{"compound": "GaCd2LiS4", "space_group": "No. 121", "system": "(001) in-plane biaxial strain of -3%", "method": "DFT-r2SCAN", "remark": "without LO-TO splitting", "maximum zone-center phonon frequency (no LO-TO splitting) [cm^-1]": 369}
{"compound": "Ba4P2O", "space_group": "No. 64", "system": "biaxially strained by +1% in the (001) plane, cell otherwise fixed", "method": "DFT-r2SCAN", "mean nearest-neighbor separation [Å]": 2.900, "minimum first-shell distance around O [Å]": 2.621, "first-shell O bond distance (max.) [Å]": 3.003}
{"compound": "InYCu", "space_group": "No. 194", "method": "DFT-PBEsol", "density [g cm⁻³]": 7.101, "mean nearest-neighbor separation [Å]": 2.804, "lattice parameter a [Å]": 4.556, "lattice parameter c [Å]": 6.954, "average In-site bond length (10 nearest neighbors) [Å]": 3.029}
{"compound": "perovskite AlTi3C", "system": "uniaxial strain ε = +2.25% along [110]", "method": "DFT-PBEsol", "mean density of states in a window of roughly ±0.2 eV centred on E_F [states/eV per atom]": 0.611, "total energy per atom referenced to zero strain [meV per atom]": 5.230, "axial stress under uniaxial loading (tensile positive) [GPa]": 5.197}
{"compound": "BeCN2", "space_group": "No. 119", "method": "HSE06+BSE", "electron–hole binding energy of the lowest direct excitonic state [eV]": 1.225, "index of refraction at 589 nm (excitons included)": 2.033}
{"compound": "AuPd3", "space_group": "No. 139", "system": "(100) in-plane biaxial strain of -1.5%", "method": "DFT-HSE06", "calculated E_gap [eV]": 0.0}
{"compound": "Al2AgAsSe2", "space_group": "No. 119", "method": "DFT-PBEsol", "remark": "doubtful", "mean electronic dielectric constant ε_∞": 8.088, "n_∞ (orientational average)": 2.844}
{"compound": "In2AuAgZr8", "space_group": "No. 12", "system": "(001) in-plane biaxial strain of +3%", "method": "DFT-PBEsol", "remark": "doubtful", "total energy per atom referenced to zero strain [meV per atom]": 13.73}
{"compound": "Mo4CoNb", "space_group": "No. 35", "system": "(001) in-plane biaxial strain of +1.6%", "method": "DFT-r2SCAN", "lattice parameter a [Å]": 3.289, "lattice parameter b [Å]": 4.386, "lattice parameter c [Å]": 12.73, "density [g cm⁻³]": 9.687, "mean nearest-neighbor separation [Å]": 2.607, "minimum first-shell distance around Co [Å]": 2.467}
{"compound": "Li2Cs2SSe", "space_group": "No. 99", "method": "DFT-r2SCAN", "ΔH_f [eV/atom]": -1.4}
{"compound": "WMn2Ga", "space_group": "Fm-3m", "method": "PBEsol+DMFT", "largest screened d-shell local moment in the paramagnetic phase [μB]": 0.896, "maximum short-time (τ = 0) d-shell moment [μB]": 2.194, "effective mass enhancement": 1.993}
{"compound": "hexagonal zinc telluride", "space_group": "No. 186", "system": "biaxially strained by +2.4% in the (0001) plane, cell otherwise fixed", "method": "PET-OMat-S (machine-learned potential)", "total energy per atom referenced to zero strain [meV per atom]": 10.52, "direction-averaged in-plane stress σ_ip (positive for tension) [GPa]": 2.280}
{"compound": "ScCsS2", "space_group": "No. 15", "method": "DFT-HSE06", "calculated minimum vertical band gap [eV]": 3.730}
{"compound": "BaCdCu2P2", "space_group": "P-3m1", "system": "on the lattice of BaMgCu2P2", "method": "AM05", "mean density of states in a window of roughly ±0.2 eV centred on E_F [states/eV per atom]": 0.136}
{"compound": "Ba3B2Sn3O12", "space_group": "P-62m", "method": "DFT-r2SCAN", "remark": "without LO-TO splitting", "maximum zone-center phonon frequency (no LO-TO splitting) [cm^-1]": 1325}
{"compound": "ordered NbSe0.75S0.25", "space_group": "No. 187", "system": "pressure: 10 GPa", "method": "PET-OMat-S (machine-learned potential)", "remark": "without LO-TO splitting", "maximum zone-center phonon frequency (no LO-TO splitting) [cm^-1]": 355}
{"compound": "AlB3As4", "space_group": "R3m", "method": "MACE-MPA-0 (machine-learned potential)", "lowest optical phonon frequency at Γ (imaginary shown as negative) [cm^-1]": 63.95}
{"compound": "Mo4S3Se3Te2", "space_group": "No. 156", "method": "DFT-r2SCAN", "remark": "doubtful: it includes the strain energy of another functional's geometry", "ΔH_f [eV/atom]": -0.5}
{"compound": "Sn2HgNiY", "space_group": "No. 119", "method": "PBEsol+DMFT", "calculated E_gap [eV]": 0.0}
{"compound": "TiV2Ru", "space_group": "F-43m", "method": "DFT-r2SCAN", "electron-phonon coupling strength λ": 0.522, "300 K electron mean free path [nm]": 4.278}
{"compound": "Ca4AsSbO", "space_group": "No. 107", "system": "(100) in-plane biaxial strain of +0.8%", "method": "DFT-HSE06", "atomic volume [Å³ per atom]": 25}
{"compound": "AgAlTi2", "space_group": "No. 123", "method": "SG4", "atomic volume [Å³ per atom]": 16}
{"compound": "ZnNi5Se", "space_group": "No. 123", "method": "DFT-PBEsol", "bulk modulus [GPa]": 182}
{"compound": "Ni2ZrMg", "space_group": "No. 123", "method": "DFT-PBEsol", "mean density of states in a window of roughly ±0.2 eV centred on E_F [states/eV per atom]": 0.659, "average Fermi velocity [10⁵ m/s]": 4.667, "G_VRH [GPa]": 45.53, "Hill-averaged Young's modulus [GPa]": 118.0, "elastic stiffness constant C11 [GPa]": 147.8, "elastic stiffness constant C12 [GPa]": 88.82}